First-principles data

formula & space group & case & method & result \\
\hline
Al5InAs6 & Cm & (010) surface, 12.2 Å film & PBEsol & VBM depth below vacuum 5.3 eV \\
HfPtGe2 & Pmn21 & (100) surface, 7.7 Å film & rev-vdW-DF2 & D(E) averaged from about 0.2 eV below to about 0.2 eV above E$_F$ 0.647 states/eV per atom \\
Re$_2$YGeC & No. 63 & - & MACE-MPA-0 (machine-learned potential) & cell volume per atom 16 Å3/atom \\
NaLi3H4 & Pm-3m & neutral Li vacancy, 32-atom cell, from the pure elements & PET-OMat-S (machine-learned potential) & formation enthalpy 2.0 eV \\
laurionite-type HPbOBr(100) slab & - & 7.3-Å-thick slab & PET-OMat-S (machine-learned potential) & γ$_{surf}$ 0.2 J/m2 \\
Bi$_3$Se$_4$ & No. 166 & 2D sheet, 2L & PBE+D3(BJ) & D(E) averaged from about 0.2 eV below to about 0.2 eV above E$_F$ 0.365 states/eV per atom \\
ordered Ge$_{0.375}$Si$_{0.625}$ & No. 25 & antimony on the germanium site (site 2 of 2), biaxial ε$_∥$ = +1.5% on (001), doping level 1/12 & PBEsol & a-axis lattice constant 3.969 Å; lattice constant b 7.935 Å; length of lattice vector c 5.473 Å; mean dopant–neighbour distance over the 4 closest atoms 2.584 Å; relative change in mean atomic volume 0.270 % \\
Zr$_3$Ge$_3$N$_8$ & No. 146 & hafnium on the zirconium site, substituted fraction x = 1/6 & PBEsol & calculated largest spacing between adjacent energy levels near the Fermi level 2.224 eV; calculated E$_{LUMO}$ − E$_{HOMO}$ 2.224 eV \\